DFT results

| Crystal | System | Method | Remark | log10[uptake rate on W(110) / uptake rate on SiO2] at 150 °C | log10[uptake rate on W(110) / uptake rate on SiO2] at 250 °C | log10[uptake rate on W(110) / uptake rate on SiO2] at 350 °C |
|---|---|---|---|---|---|---|
| W(110) (clean) vs. a-SiO2 (4.1 OH nm⁻²) | initial uptake of HfI4 after the inhibitor acetylacetone (enol) (100 Pa; a layer with a one-molecule gap in each cell wherever it stays), precursor supplied at 10 Pa | transition-state theory on optB88-vdW//r2SCAN+rVV10 (no better than guessing on published processes) | r2SCAN+rVV10 missed its lab check on sticking probabilities; first steps on ideal surfaces, not a film's selectivity; one patch of a glass that a learned potential made; the reference surface relaxed to a lower form; the slab has a lower form; this approach missed its lab check on selectivity; uptake on W(110) may be too high | 0.0 | 0.0 | 0.0 |